Calculated properties

At the G0W0@ωB97X-D3(BJ)//ωB97X-D3(BJ) level, gaseous MoMeCl2 (name: dichloro(methyl)molybdenum) (remark: not checked against measurements) shows an IE of occupied level 7, numbered from the top with degenerate levels merged of 12.3 eV, an IE of occupied level 8, numbered from the top with degenerate levels merged of 12.6 eV, an IE of occupied level 9, numbered from the top with degenerate levels merged of 12.9 eV, an IE of occupied level 10, numbered from the top with degenerate levels merged of 13.4 eV, an IE of occupied level 11, numbered from the top with degenerate levels merged of 13.7 eV and an IE of occupied level 12, numbered from the top with degenerate levels merged of 14.8 eV.
At the r2SCAN+rVV10 level, the etch step *AlF + *O + HF(g) + HF(g) → *AlF-F + *O-H + HF(g), where F is shared with Al (HF splitting its H-F bond over AlF and O, with a second HF as the proton's relay) on fluorinated α-Al2O3(1-102) slab with a terminal F density of 8.2 nm⁻² and a bridging F density of 8.2 nm⁻² (at a site with one Al that starts bonded to O at 1.83, O at 1.85, O at 1.88, O at 1.94, O at 2.00 and F at 1.93 Å, 1.22 nm² cell) (remark: the saddle covers only a later part of the step; the surface is metastable, as it has a lower form; charges from the smooth valence density) shows a q_Bader(reacting Al) at the TS of 2.51 e and a q_Bader(reacting O) at the TS of -1.54 e.